Calculated properties

The C self-interstitial paired with an interstitial O atom in 4H-SiC (total magnetic moment 1 μB for q = +1 and 0 μB for q = 0) was studied in HSE06 (remark: from an extrapolated curve; such barriers missed their lab check, and real ones can be far lower), where its classical capture barrier from the configuration-coordinate curves (hole capture at charge 0) equals 0.63 eV.
Within HISS, Sb incorporated on the Y sublattice in bixbyite Y₂O₃ (Y sublattice position coordinated by 6 O atoms, mean separation 2.28 Å, total spin magnetization 1 μB (charge state -1), 0 μB (charge state -2)) (remark: one charge is never the lowest (negative U); such barriers missed their lab check, and real ones can be far lower) is found to have a classical capture barrier from the configuration-coordinate curves (electron capture at charge -1) of 0.03 eV and a Marcus capture barrier (electron capture at charge -1) of 0.04 eV.
A substitutional Ag atom in cubic diamond (C) (total magnetic moment 1 μB for q = +2 and 2 μB for q = +1) was studied in HSE06 (remark: the spin is unsure; the carrier changes its orbital on the way; from an extrapolated curve; such barriers missed their lab check, and real ones can be far lower), where its classical capture barrier from the configuration-coordinate curves (hole capture at charge +1) equals 0.07 eV.
The Ga vacancy paired with an interstitial H atom in beta-Ga₂O₃ (C2/m, monoclinic) (at the Ga site with 4 O neighbors (average distance 1.84 Å), spin moment 1 μB in the -1 charge state and 0 μB in the -2 charge state, with the -1 charge state in a metastable structure) was studied in HISS (remark: the host also self-traps holes; from an extrapolated curve; such barriers missed their lab check, and real ones can be far lower), where its classical capture barrier from the configuration-coordinate curves (hole capture at charge -2) equals 0.11 eV.
The O vacancy paired with an interstitial H atom in alpha-quartz SiO₂ (P3₂21, trigonal) (total magnetic moment 0 μB for q = +1 and 1 μB for q = 0) was studied in r2SCAN (remark: one charge is never the lowest (negative U); one vibration describes it poorly; from an extrapolated curve; such barriers missed their lab check, and real ones can be far lower), where its classical capture barrier from the configuration-coordinate curves (electron capture at charge +1) equals 0.13 eV, its Marcus capture barrier (electron capture at charge +1) equals 0.04 eV and its Marcus capture barrier (hole capture at charge 0) equals 0.13 eV.
Te incorporated on the O sublattice in bixbyite In₂O₃ (total magnetic moment 1 μB for q = +5 and 0 μB for q = +4) was studied in HISS (remark: one charge is never the lowest (negative U); it has rearranged away from the named sites; an unsure charge correction; from an extrapolated curve; such barriers missed their lab check, and real ones can be far lower), where its classical capture barrier from the configuration-coordinate curves (electron capture at charge +5) equals 0.58 eV.
Within r2SCAN, Hf incorporated on the In sublattice paired with W incorporated on the In sublattice in monoclinic InGaZnO₄ (P2/m, monoclinic) (ordered cations, on the In site with 6 O neighbours (mean 2.19 Å) and the In site with 6 O neighbours (mean 2.19 Å), spin 1 μB at q = +3 and 2 μB at q = +2, metastable configuration at q = +3) (remark: the pair isn't bound at some charges; from an extrapolated curve; such barriers missed their lab check, and real ones can be far lower) is found to have a classical capture barrier from the configuration-coordinate curves (electron capture at charge +3) of 0.06 eV, a Marcus capture barrier (electron capture at charge +3) of 0.06 eV and a Marcus capture barrier (hole capture at charge +2) of 0.14 eV.
Within r2SCAN, Sb incorporated on the La sublattice in hexagonal La₂O₃ (P3̄m1, trigonal) (total magnetic moment 0 μB for q = 0 and 1 μB for q = -1) (remark: one charge is never the lowest (negative U); from an extrapolated curve; such barriers missed their lab check, and real ones can be far lower) is found to have a classical capture barrier from the configuration-coordinate curves (electron capture at charge 0) of 0.33 eV and a Marcus capture barrier (electron capture at charge 0) of 0.28 eV.